Simulation summary

crystal, symmetry, functional, result
orthorhombic GaVO3, Cmcm, r2SCAN, site-averaged V spin moment (incl. induced contributions) 1.91 Bohr magnetons
trigonal Sr3Al2MoO9, P-3m1, HSE06, calculated band-gap energy 2.64 eV
tetragonal ZrTi2InC, P4/mmm, r2SCAN, shear modulus 86.3 GPa; modulus of elasticity 216 GPa; lateral contraction ratio ν 0.25; volumetric mass density 6.29 g/cm^3; bulk modulus 146 GPa; elastic anisotropy index Aᵁ 0.42
Ti3MoPd2, Cmmm, r2SCAN, Bader volume averaged over Ti sites 10.3 Å3; Bader volume averaged over Mo sites 20.5 Å3; Bader volume averaged over Pd sites 20.9 Å3